With HSE06 hybrid DFT, we obtain for Va$_{\mathrm{N}}$–Ga$_{\mathrm{Al}}$ in aluminum nitride (charge -2, spin 1/2, about Cs symmetry) a total spin population on the Al atoms of 0.66 electrons, a total spin population on the Ga atoms of 0.05 electrons and a total spin population on the N atoms of 0.28 electrons.